Calculated properties

RPBE gives one Ir adatom at the triangular-microfaceted B step of the Hf(0001) surface (remark: the same calculation in r2SCAN+rVV10 missed its lab check on metal adatoms; the adatom is metastable, as it's lower once it enters or rearranges the surface) an adsorption energy at the step foot, relative to the free atom (negative = bound) of -8.296 eV.